First-principles data

orthorhombic Ba1 Cu1 Sc1 Se3 (1 3 0) (Cmcm) (Cu-terminated, with Ba beneath) was studied in r²SCAN, where its surface energy γ equals 0.41 J/m^2.
orthorhombic Os1 Tm3 (0 1 0) (Pnma) (Tm-terminated, with TmOs beneath) was studied in r²SCAN, where its surface energy γ equals 1.14 J/m^2.
rhombohedral Mo3 Se4 (11-20) (R-3) (Se-terminated, with Se beneath) was studied in r²SCAN, where its surface energy γ equals 0.42 J/m^2.
rhombohedral B2 Ge1 Mn1 O6 (0001) (R-3) (terminated by a half layer of Mn, with BO3 beneath) was studied in r2SCAN+U, where its surface energy γ equals 1.13 J/m^2.
triclinic Bi6 O12 Ru1 (0 1 -1) (P-1) (Bi-terminated, with O and O beneath) was studied in r²SCAN, where its surface energy γ equals 0.31 J/m^2.
Within r2SCAN+rVV10, orthorhombic Eu1 Li1 Sb1 (1 0 0) (Pnma) (terminated by a half layer of Eu, with Li beneath) is found to have a surface energy γ of 0.97 J/m^2.
Within r²SCAN, the (0001) surface of RuIr2 (P-3m1) (ending in Ir over Ru) is found to have a surface energy γ of 2.23 J/m^2.
Within r²SCAN, orthorhombic La1 Pd1 Sn2 (0 0 1) (Cmcm) (La1 Pd1 Sn2-terminated, with La1 Pd1 Sn2 beneath) is found to have a surface energy γ of 0.83 J/m^2.
Within r²SCAN, orthorhombic B4 Tb1 V1 (2 1 1) (Pbam) (B4 Tb1 V1-terminated, with B4 Tb1 V1 beneath) is found to have a surface energy γ of 2.47 J/m^2.
orthorhombic S3 Zr1 (1 7 0) (Cmcm) (S-terminated, with S, S, Zr, S and Zr beneath) was studied in r2SCAN+rVV10, where its surface energy γ equals 0.29 J/m^2.
The (01-12) surface of Sc2HfN2 (R-3m) (ending in Sc over N) was studied in r²SCAN, where its surface energy γ equals 1.79 J/m^2.
tetragonal Co3 Ga4 Mn1 (0 0 1) (P4/mmm) (terminated by a half layer of Mn, with Ga beneath) was studied in r²SCAN, where its surface energy γ equals 1.48 J/m^2.